First-principles data

## (100) NaMnSb surface (P4/nmm), film thickness 10.8 Å
LDA results
remark: not the ground state
net magnetic moment μ: 1.18 Bohr magnetons per atom